Computed values

Ni2AuCd in P4/mmm, No. 123 by RPA@r²SCAN -> formation energy from the elements 0.00 eV atom⁻¹
MoNi2Cu in P4/mmm, No. 123 by HSE (remark: doubtful) -> mean magnitude of the group velocity on the Fermi surface 6.046 10⁵ m/s